At the DFT (PBEsol) level, monoclinic Sr<sub>2</sub>AuAsO<sub>6</sub> [C2/m] shows a transverse speed of sound in a polycrystal of 2.489 km/s and an elastic Debye temperature of 352.6 K. According to DFT (PBEsol), tetragonal MnFe<sub>2</sub>Pt<sub>9</sub> [P4/mmm] (remark: not the ground state) has a transverse speed of sound in a polycrystal of 2.330 km/s and an elastic Debye temperature of 319.4 K. At the PET-OMat-S (machine-learned potential) level, monoclinic K<sub>2</sub>MgZrSe<sub>3</sub>S [C2/m] (C2/m-ordered, unlike-pair fraction 50%) shows a transverse speed of sound in a polycrystal of 2.504 km/s and an elastic Debye temperature of 279.3 K. At the HSE12s level, hexagonal Eu<sub>2</sub>Zn<sub>2</sub>GeSn [P-6m2] (remark: doubtful: it relaxed to a cell whose proportions differ from the given one's by over 8%) shows a transverse speed of sound in a polycrystal of 2.267 km/s and an elastic Debye temperature of 250.3 K. According to DFT (PBEsol), tetragonal Fe<sub>9</sub>Co<sub>2</sub>Pd [P4/mmm] has a transverse speed of sound in a polycrystal of 3.181 km/s and an elastic Debye temperature of 469.7 K. At the r2SCAN meta-GGA level, tetragonal V<sub>8</sub>FeCoZn<sub>2</sub> [I4/mmm] (remark: doubtful) shows a transverse speed of sound in a polycrystal of 3.166 km/s and an elastic Debye temperature of 445.5 K. According to r2SCAN meta-GGA, SrNb2O5 [Cmmm] has a transverse speed of sound in a polycrystal of 4.109 km/s and an elastic Debye temperature of 589.3 K. At the PET-OMat-S (machine-learned potential) level, Ta4VW [Pmma] shows a transverse speed of sound in a polycrystal of 1.666 km/s and an elastic Debye temperature of 217.6 K. At the SevenNet-0 (machine-learned potential) level, Cs5AuAsP [R-3m] (R-3m order with 100% unlike pairs) shows a transverse speed of sound in a polycrystal of 0.945 km/s and an elastic Debye temperature of 91.59 K. At the PET-OMat-S (machine-learned potential) level, triclinic MgY<sub>2</sub>Zn<sub>2</sub>Cd<sub>2</sub> [P-1] (P-1-ordered, unlike-pair fraction 43%) shows a transverse speed of sound in a polycrystal of 1.839 km/s and an elastic Debye temperature of 217.4 K. At the r2SCAN meta-GGA level, monoclinic potassium tetrachloroplumbate(II) [C2/m] shows a transverse speed of sound in a polycrystal of 1.634 km/s and an elastic Debye temperature of 172.0 K. According to DFT (PBEsol), tetragonal AgFeRh<sub>4</sub>Al<sub>2</sub> [P4/mmm] has a transverse speed of sound in a polycrystal of 2.855 km/s and an elastic Debye temperature of 398.8 K.